At the LDA on r2SCAN+rVV10 geometries level, ferroelectric orthorhombic (Pca2_1) Hf<sub>0.5</sub>Zr<sub>0.5</sub>O<sub>2</sub>(111) sandwiched between short-circuited Rh(111) electrodes (6 cation planes thick, ordered alloy, fcc Rh strained to fit the film, abrupt single-domain model, polarization counted from cubic fluorite, polarized from bottom to top, with one O vacancy just under cation plane 3 from the bottom (by its place in the cubic fluorite), on a site that is fourfold in the bulk, one per 45 Å², neutral cell) (remark: not checked against measurements) shows a vacancy formation energy E<sub>f</sub> (O<sub>2</sub> reference at 0 K, no correction) of 6.49 eV.

According to LDA on r2SCAN+rVV10 geometries, a ferroelectric Pca2_1 Hf<sub>0.5</sub>Zr<sub>0.5</sub>O<sub>2</sub>(111) film sandwiched between Ru(0001) electrodes under short-circuit conditions (6 cation planes thick, ordered alloy, hcp Ru strained to fit the film, abrupt single-domain model, polarization counted from cubic fluorite, polarized from bottom to top, with one O vacancy just under cation plane 2 from the bottom (by its place in the cubic fluorite), on a site that is threefold in the bulk, one per 45 Å², neutral cell) (remark: not checked against measurements; the defect is spread over several sites) has a vacancy formation energy E<sub>f</sub> (O<sub>2</sub> reference at 0 K, no correction) of 5.22 eV.

According to spin-polarized r2SCAN+rVV10 on geometries relaxed without spin, a shorted capacitor of polar (Pca21) Hf0.5Zr0.5O2 (001) between Ti-ended TiN(111) electrodes (8 cation planes thick, ordered alloy, rock-salt TiN strained to fit the film, abrupt single-domain model, polarization counted from cubic fluorite, polarized from bottom to top, with one O vacancy between cation planes 5 and 6 from the bottom, on a site that is fourfold in the bulk, one per 79 Å², neutral cell) (remark: not checked against measurements; the film became distorted at an interface) has a vacancy formation energy E<sub>f</sub> (O<sub>2</sub> reference at 0 K, no correction) of 6.45 eV.